First-principles data

orthorhombic Ca₄SSe₃ (Pmmm, orthorhombic) / PET-MAD-S 1.6+D3(BJ) (machine-learned potential) / mean lattice thermal conductivity at 300 K 10.48 W/(m K) / mean lattice thermal conductivity at 300 K with a single isotope of each element 10.97 W/(m K)
CaMgZn2Al (I-4m2), +1.5% biaxial strain in the (001) plane / DFT (r2SCAN) / calculated band gap 0.00 eV
tetragonal GdAsO₄ (I4₁/amd, tetragonal), +1.12% [110]/[001] shear strain / PBE0 / calculated band gap 6.82 eV
monoclinic Sr₂Sb₅As (Cm, monoclinic) / HISS / volume 32.5 Å³/atom